Simulation summary

According to hybrid DFT (HSE06), neutral zinc on the nickel site (Zn_Ni) in trigonal Zr3PtNi2Zn3 (P31m) (27-atom supercell, referenced to the pure elements) (remark: doubtful: it includes the strain energy of another functional's geometry) has an energy of formation of 0.47 eV.
At the TM level, a neutral strontium vacancy defect (Vac_Sr) in hexagonal SrPt3Ga2 (P6/mmm) (36-atom supercell, referenced to the pure elements) (remark: doubtful: it includes the strain energy of another functional's geometry) shows an energy of formation of 3.71 eV.